Simulation summary

DFT (LDA) predicts that aluminum on the gallium site (AlGa) (site 3 of 5) in InGa$_{5}$P$_{6}$ [P3m1, #156] (1/15 substitution) (remark: doubtful: it includes the strain energy of another functional's geometry) has a substitution energy of -0.46 eV.
DFT-PBE gives carbon on the nitrogen site (CN) (next to 3 Ga and 1 In) in In$_{3}$Ga$_{2}$AlN$_{6}$ [Cm, #8] (1/18 substitution) a substitution energy of 3.09 eV.
DFT-PBE gives zirconium on the titanium site (ZrTi) (next to 6 N) in Ti$_{3}$CN$_{2}$ [P-3m1, #164] (1/12 substitution) a substitution energy of 0.30 eV.
DFT-PBE predicts that Fe substituting for Ir in Zr2IrAuSn2 [R3m] (1 in 4) (remark: doubtful: it includes the strain energy of another functional's geometry) has a substitution energy of 1.83 eV.
DFT-PBE gives magnesium on the lithium site (MgLi) in NaLiNb$_{2}$O$_{6}$ [R3, #146] (1/4 substitution) (remark: doubtful) a substitution energy of 0.03 eV.
revPBE+D3(BJ) gives bismuth on the selenium site (BiSe) in Cu$_{4}$OSe [P-43m, #215] (1/4 substitution) (remark: doubtful: it includes the strain energy of another functional's geometry) a substitution energy of 1.65 eV.
PET-OMat-S (machine-learned potential) predicts that zirconium on the scandium site (ZrSc) in La$_{3}$ScGe$_{3}$ [P-6m2, #187] (1/4 substitution) has a substitution energy of 0.64 eV.
PET-OMat-S+D3(BJ) (machine-learned potential) gives tellurium on the chlorine site (TeCl) in rocksalt potassium chloride [Fm-3m, #225] (1/16 substitution) a substitution energy of 3.99 eV.
DFT (LDA) predicts that bismuth on the tin site (BiSn) in ordered Si$_{0.5}$Ge$_{0.25}$Sn$_{0.25}$ [R3m, #160] (1/7 substitution) (remark: doubtful: it includes the strain energy of another functional's geometry) has a substitution energy of 1.04 eV.
DFT-PBEsol predicts that Ga substituting for In in Li2PdIn [F-43m] (1 in 8) has a substitution energy of -0.14 eV.
DFT-PBE predicts that fluorine on the oxygen site (FO) (site 2 of 3) in ordered Mg$_{0.75}$Cd$_{0.25}$O [P4/mmm, #123] (doped at 1 in 16, biaxially strained by -1% in the (001) plane) has a substitution energy of 0.64 eV.
DFT-PBE predicts that iodine on the sulfur site (IS) (3-fold site) in a sheet of ordered Bi$_{2}$S$_{1.5}$Te$_{1.5}$ (1/6 substitution) has a substitution energy of 0.00 eV.